Calculated properties

formula & space group & system & functional & remark & surface energy γ [J/m2] \\
\hline
Dy$_2$PdGa$_3$(31$\bar{2}$) surface & Cm, #8 & - & r2SCAN meta-GGA & - & 1.17 \\
HfAl(001) surface & P4/mmm, #123 & - & r2SCAN meta-GGA & - & 2.16 \\
Sr$_8$Ni(111) surface & Fm$\bar{3}$m, #225 & - & r2SCAN meta-GGA & - & 0.31 \\
Lu3NiRhIn4 (11-20) surface & P-6 & without spin polarization & r²SCAN+rVV10 & - & 1.58 \\
ordered ZnGeAs$_{0.5}$P$_{1.5}$(210) surface & C2, #5 & - & r2SCAN meta-GGA & - & 0.88 \\
La$_4$Cu(110) surface & I4/m, #87 & - & r2SCAN meta-GGA & - & 0.77 \\
SrCaFeTaO$_6$(001) surface & P2$_1$, #4 & - & r2SCAN meta-GGA & - & 1.27 \\
HfMoZn$_4$(110) surface & F$\bar{4}$3m, #216 & - & r2SCAN meta-GGA & - & 1.97 \\
Mn$_3$Cu$_5$(221) surface & Cmmm, #65 & - & r2SCAN meta-GGA & - & 1.58 \\
K$_3$Ta$_3$O$_6$(BO$_3$)$_2$(10$\bar{1}$1) surface & P$\bar{6}$2m, #189 & - & r2SCAN meta-GGA & - & 1.19 \\
Y$_{12}$Ni$_6$Cd(111) surface & Im$\bar{3}$, #204 & - & r2SCAN meta-GGA & - & 1.13 \\
LaBiO$_3$(11$\bar{2}$6) surface & R3c, #161 & - & r2SCAN meta-GGA & - & 0.71 \\
BaCaCoN$_2$(001) surface & C2/m, #12 & - & r2SCAN meta-GGA & - & 0.47 \\
Y3Pd2Si3 & Cmcm & (010) surface & r2SCAN meta-GGA & - & 1.13 \\
spinel zinc gallate(311) surface & Fd$\bar{3}$m, #227 & - & r2SCAN meta-GGA & may be polar & 1.56 \\
cubic cesium silver bismuth chloride(221) surface & - & - & r²SCAN+rVV10 & - & 0.33 \\
Ga2AsP & P-4m2 & (201) surface & r2SCAN meta-GGA & may be polar & 0.97 \\
AlGe & P-1 & (001) surface & r2SCAN meta-GGA & - & 0.40 \\
Na$_2$CdS$_2$(321) surface & Ibam, #72 & - & r²SCAN+rVV10 & - & 0.51 \\
MnGaAl2 & P42/mnm & (211) surface & r2SCAN meta-GGA & - & 1.45 \\
Sc3ZrO & R3m & (10-14) surface & r2SCAN meta-GGA & - & 1.45 \\
Zn$_5$In$_2$Te$_8$(100) surface & I$\bar{4}$m2, #119 & - & r²SCAN+rVV10 & - & 0.40 \\
Ag$_2$CdSnSeS$_3$(11$\bar{2}$) surface & Cm, #8 & - & r²SCAN+rVV10 & - & 0.55 \\
La$_3$Sb$_2$O(101) surface & Pnma, #62 & - & r²SCAN+rVV10 & - & 0.84 \\